First-principles data

amorphous In-Ga-Zn oxide (In:Ga:Zn = 4:2:3), Zn atom (bonded to 5 O at 1.96 to 2.15 Å), defect-free, quenched sample 6 by HSE06 on r²SCAN geometries (remark: such values missed their lab check; a learned potential made the glass) => quadrupole coupling C_Q of ⁶⁷Zn 25.6 MHz